DFT results

Q: What does DFT (PBEsol) give for Cd substituting for In in delafossite CuInO2 in R-3m (1 in 7)?
A: The substitution energy is 1.76 eV.

Q: What does DFT (PBE) give for a silicon-on-gallium substitution in CdGa₂ in #164 (1 in 18) (remark: doubtful)?
A: The substitution energy is 0.77 eV.

Task: estimate the PET-MAD-S 1.6+D3(BJ) (machine-learned potential) result for a bismuth-on-hafnium substitution in HfSe₆Zr₂ in #2 (1 in 4).
Answer: substitution energy 4.16 eV

Task: estimate the DFT-LDA result for Zr substituting for Al (site 1 of 3) in InAl3O6 in R3 (1 in 12) (remark: doubtful: it includes the strain energy of another functional's geometry).
Answer: substitution energy 1.14 eV

Task: estimate the PET-OMat-S (machine-learned potential) result for a bismuth-on-lead substitution in B1 PbSe (1 in 16).
Answer: substitution energy 0.71 eV

Q: What does DFT (PBE) give for K substituting for Rb in rock-salt RbF in Fm-3m (1 in 16)?
A: The substitution energy is -0.07 eV.

Q: What does MACE-MPA-0 (machine-learned potential) give for a carbon-on-nitrogen substitution (next to 3 Sc and 3 Y) in N₃Sc₂Y in #164 (1 in 12)?
A: The substitution energy is 3.60 eV.

Q: What does TPSS give for an oxygen-on-nitrogen substitution in gamma-Ge₃N₄ (1 in 16) (remark: doubtful: it includes the strain energy of another functional's geometry)?
A: The substitution energy is -1.42 eV.

Q: What does DFT (PBE) give for a tin-on-aluminum substitution in AlGaO₃ in #161 (1 in 8) (remark: doubtful: it includes the strain energy of another functional's geometry)?
A: The substitution energy is 5.90 eV.

Task: estimate the PET-OMat-S (machine-learned potential) result for Co substituting for Ni in PtNiSi2 in Pmn21 (1 in 8).
Answer: substitution energy -0.19 eV

Task: estimate the r2SCAN meta-GGA result for a germanium-on-boron substitution in α-BLi₃N₂ (1 in 4).
Answer: substitution energy 4.68 eV

Q: What does PET-OMat-S (machine-learned potential) give for a zinc-on-germanium substitution in Co₃GePdSi₃ in #146 (1 in 4)?
A: The substitution energy is -0.40 eV.

Task: estimate the DFT (PBEsol) result for a silicon-on-aluminum substitution (next to 3 As and 1 Sb) in ordered Ga₀.₂Al₀.₈As₀.₆Sb₀.₄ in #8 (1 in 12).
Answer: substitution energy 1.55 eV

Q: What does AM05 give for Nb substituting for Ti in TiO2 in I4/m (1 in 12) (remark: doubtful: it includes the strain energy of another functional's geometry)?
A: The substitution energy is 0.90 eV.

Task: estimate the r2SCAN meta-GGA result for a palladium-on-tin substitution in anatase-type O₂Sn in #141 (1 in 10) (remark: doubtful: it includes the strain energy of another functional's geometry).
Answer: substitution energy 4.99 eV

Task: estimate the DFT (PBE) result for Sn substituting for Ga (6-fold site) in Ga3Te4 in I41/amd (1 in 12).
Answer: substitution energy 0.14 eV

Q: What does MACE-MPA-0 (machine-learned potential) give for an aluminum-on-germanium substitution in GeO₆Si₂ in #5 (1 in 4)?
A: The substitution energy is -2.28 eV.

Q: What does PET-MAD-S 1.6 (machine-learned potential) give for a silicon-on-aluminum substitution in AlCV₂ MAX phase (1 in 8)?
A: The substitution energy is -0.02 eV.

Task: estimate the r2SCAN meta-GGA result for a lanthanum-on-barium substitution in Ba₃P in #162 (1 in 18).
Answer: substitution energy 0.44 eV

Task: estimate the PBE+D3(BJ) result for I substituting for Se (site 2 of 4) in MoSSe in Pm (1 in 8).
Answer: substitution energy 1.33 eV

Q: What does PET-OMat-S+D3(BJ) (machine-learned potential) give for an arsenic-on-sulfur substitution (site 2 of 3) in HfS₃SeSn in #156 (1 in 12)?
A: The substitution energy is 2.77 eV.

Task: estimate the DFT-LDA result for In substituting for Si in 3C-SiC in F-43m (1 in 27).
Answer: substitution energy 4.45 eV

Q: What does PET-OMat-S (machine-learned potential) give for a silicon-on-aluminum substitution (next to 3 Rh) in Al₆CoRh in #187 (1 in 24)?
A: The substitution energy is 0.61 eV.

Task: estimate the DFT (PBE) result for a chlorine-on-sulfur substitution (site 2 of 7) in ordered WS₁.₇₅Te₀.₂₅ in #156 (1 in 21) (remark: doubtful: it includes the strain energy of another functional's geometry).
Answer: substitution energy 1.72 eV

Task: estimate the vdW-DF result for an aluminum-on-indium substitution (next to 3 In and 11 Li) in In₄Li₅ in #164 (1 in 16) (remark: doubtful: it includes the strain energy of another functional's geometry).
Answer: substitution energy 0.13 eV

Task: estimate the DFT-LDA result for a bismuth-on-selenium substitution in ordered SnS₁.₅Se₀.₅ in #46 (1 in 4) (remark: doubtful).
Answer: substitution energy 1.31 eV

Q: What does DFT (PBEsol) give for a niobium-on-vanadium substitution in MoTaV₄ in #216 (1 in 16)?
A: The substitution energy is 0.70 eV.

Q: What does DFT (PBEsol) give for Sn substituting for Lu in LaY2LuO6 in P3m1 (1 in 4) (remark: doubtful)?
A: The substitution energy is 6.04 eV.

Q: What does MACE-MPA-0 (machine-learned potential) give for a titanium-on-tantalum substitution in RuTa in #166 (1 in 16)?
A: The substitution energy is -0.55 eV.

Q: What does DFT (PBEsol) give for Ir substituting for Co in ZrCo2 in Fd-3m (1 in 16)?
A: The substitution energy is -0.79 eV.

Q: What does r2SCAN meta-GGA give for Ni substituting for Mn in MnSb in P63/mmc (1 in 16) (remark: doubtful: it includes the strain energy of another functional's geometry)?
A: The substitution energy is 0.66 eV.

Task: estimate the DFT (PBEsol) result for a gold-on-silver substitution in AgIn₂Na₃ in #227 (1 in 4).
Answer: substitution energy -0.55 eV